Simulation summary

## polar orthorhombic (Pca21) HfO2 with La on 6.25% of the cation sites and Nb on 6.25% of the cation sites, (001) film at +2% biaxial strain, one quasi-random Hf28La2Nb2O64 cell, lowest unconstrained path found for polarization reversal in 32 formula units
DFT-PBEsol results
remark: not checked against measurements; the path passes a structure below both polar states
polarization reversal barrier: 7.6 meV per formula unit

## polar o-phase of ZrO2 (Pca2₁), (011) film, +3% biaxial strain, homogeneous switching via Pbcm with O crossing the cation planes
DFT (LDA) results
remark: not checked against measurements
polarization reversal barrier: 128.3 meV per formula unit
spontaneous polarisation along c, taken as half the switched charge: 70.0 μC cm⁻²

## Hf0.5Zr0.5O2:Lu (Pca2₁, 6.25% cation-site substitution, 1.56% of O sites vacant for charge balance), (111) film, biaxial strain ε = +2%, one Hf15Zr15Lu2O63 quasirandom cell, lowest-lying unconstrained +P to −P path found, 32 f.u.
DFT-r2SCAN results
remark: not checked against measurements
polarization reversal barrier: 21.4 meV per formula unit

## wz-Al0.75Sc0.25N with O impurities on 6.25% of anion lattice sites, compensated by vacancies on 2.08% of cation lattice sites, (0001) layer under equibiaxial strain of 0%, one Al35Sc12N45O3 special quasi-random cell, domain-wall-free polarity inversion through the h-BN-like layered structure
DFT-r2SCAN results
remark: not checked against measurements
polarization reversal barrier: 291.9 meV per formula unit
ΔE between final and initial polarization states, E_final − E_initial, with dopants kept on their original sites: 10.7 meV per formula unit